Simulation summary

Calculations on perovskite-type RbNbO3 (space group Amm2) (-1.5% biaxial strain in the (001) plane) with PW91 yield a calculated smallest direct gap of 3.018 eV.

Calculations on CMo3N3Ti (space group P3m1, no. 156) (-0.8% biaxial strain in the (0001) plane) with vdW-DF-cx yield a volume of 10 Å³ per atom.

With DFT-LDA, we obtain for Sb2Sc2Te3 (space group R-3m, no. 166) a volume of 28 Å³ per atom.

Calculations on PbSnO2 (space group P4mm) (+1% uniaxial strain along [110]) with rev-vdW-DF2 yield an energy relative to the unstrained cell of 0.725 meV/atom and a uniaxial stress, positive in tension of 1.346 GPa.

Calculations on Ba3SrTe4 (space group Pm-3m) (+1% uniaxial strain along [110]) with MACE-MPA-0 (machine-learned potential) yield an energy relative to the unstrained cell of 0.533 meV/atom and a uniaxial stress, positive in tension of 0.399 GPa.

Calculations on AlBiO6Y2 (space group Fm-3m, no. 225) (at 20 GPa) with PBE+U yield a calculated band gap of 0.0 eV.

With DFT (PBE), we obtain for N2ScY (space group P4/mmm, no. 123) (+5.4% shear strain between [001] and [110]) a lowest optical phonon at the zone centre (negative if imaginary) of -169.9 cm⁻¹.

With DFT (PBEsol), we obtain for AlBIn2P4 (space group Cm, no. 8) a volume of 20 Å³ per atom.

Calculations on Sr2TiNbO6 (space group P4/mmm) with SevenNet-0 (machine-learned potential) yield a bulk modulus of 165 GPa.

With DFT (PBE), we obtain for InN5Sc4 (space group R-3m, no. 166) a static dielectric constant of 54.

Calculations on Bi2Sb2SnTe7 (space group P3m1, no. 156) with rev-vdW-DF2 yield a lattice constant a of 4.394 Å, a lattice constant c of 23.97 Å, a density of 6.933 g/cm³, a mean distance to the nearest neighbour of 3.098 Å, a shortest distance from Bi to its first shell of neighbours of 3.082 Å and a longest distance from Bi to its first shell of neighbours of 3.271 Å.

With DFT (PBE), we obtain for Al4Sr (space group I4/mmm, no. 139) a density of states within about 0.2 eV of the Fermi level of 0.252 states/eV per atom.